Cu<sub>8</sub>Ag<sub>4</sub>RhNiCo<sub>2</sub> [#99]; PET-OMat-S (machine-learned potential); bulk modulus B<sub>0</sub> 133 GPa
(110) CdTe surface, 11.7 Å film; DFT-HSE06; theoretical electronic band gap 2.01 eV; vs measured: bulk CdTe (F-43m): band gap = 1.45 eV (298 K)
In<sub>4</sub>Te<sub>2</sub>SeS [#156], Sb replacing S, 1 in 4; PBE+D3(BJ) (remark: doubtful: the moment doesn't fit the electron count, so bands are partly filled on this k-mesh); total magnetic moment per cell 0.555 μB; largest local spin magnetic moment μ<sub>spin</sub> 0.057 μB
SnZnSb<sub>2</sub> [#122], Au replacing Zn, 1 in 8; DFT-r2SCAN; a-axis lattice constant 6.305 Å; unit-cell edge length c 12.74 Å; average bond length at the dopant site (4 nearest neighbors) 2.663 Å; per-atom volume change ΔV/V<sub>0</sub> 0.193 %
ordered Mg<sub>0.125</sub>Zn<sub>0.875</sub>O [#156], N replacing O (site 8 of 8), 4.17% N; DFT-HSE06 (remark: doubtful: a missing or small moment may come from starting with too little spin, or none); theoretical width of the largest electronic gap close to E<sub>F</sub> 2.161 eV; theoretical HOMO-LUMO gap 0.000 eV; total magnetic moment per cell 0.000 μB; largest local spin magnetic moment μ<sub>spin</sub> 0.000 μB
Al<sub>3</sub>Ga<sub>2</sub>As<sub>3</sub>Sb<sub>2</sub> [#8], Ge replacing Al (site 2 of 3), 1 in 9; PET-MAD-S 1.6 (machine-learned potential); substitutional energy 1.58 eV
AgCu2Sn [P-6m2], In substituting for Sn, 1 in 8; DFT-PBEsol; substitutional energy 0.14 eV
PtHfSi<sub>2</sub> [#31]; PET-OMat-S (machine-learned potential); formation energy from the elements -0.62 eV/atom
Pb5SeTe4 [C2/m], (100) surface, 19.8 Å film; DFT-PBE; conduction band minimum below the vacuum level 4.02 eV
ordered Zr<sub>0.5</sub>Ti<sub>0.5</sub>Si [#31]; r2SCAN+D3(BJ); formation energy from the elements -0.92 eV/atom
(10-10) Ti<sub>2</sub>ZrN<sub>3</sub> surface [#164], 5.3 Å film; DFT-r2SCAN; mean NN distance 1.953 Å; slab thickness d between the centres of the outermost atoms 4.163 Å; shortest nearest-neighbor distance 1.909 Å
(010) WIrO<sub>5</sub> surface [#38], 7.8 Å film; DFT-PBE (remark: doubtful: it includes the strain energy of another functional's geometry); γ<sub>surf</sub> 0.53 J/m²